{"formula": "CuMnBr6", "sg": "C2/m", "case": "Fe substituting for Cu, 1 in 4", "xc": "r2SCAN+rVV10", "D(E) averaged from about 0.4 eV below to about 0.4 eV above EF [states/eV per atom]": 0.378, "spin polarisation near the Fermi level [%]": 18.95, "net spin magnetisation per cell [μ_B]": 21, "largest atomic spin magnetic moment [μ_B]": 3.946}
{"formula": "hexagonal CoFe3Nb2", "sg": "P6_3/mmc, No. 194", "case": "Fe-site Cu (Cu_{Fe}), 1 out of 18", "xc": "BEEF-vdW", "remark": "doubtful: it includes the strain energy of another functional's geometry", "substitution energy [eV]": 0.52}
{"formula": "trigonal Pb2SSnTe2", "sg": "P-3m1, No. 164", "xc": "DFT-r2SCAN", "unit-cell edge length a [Å]": 4.453, "lattice parameter c [Å]": 10.88, "density ρ [g/cc]": 7.290, "mean NN distance [Å]": 3.100, "min. internuclear distance [Å]": 3.029}
{"formula": "NiPtS2", "sg": "I4122", "xc": "PET-OMat-S (machine-learned potential)", "E_f [eV atom⁻¹]": -0.37}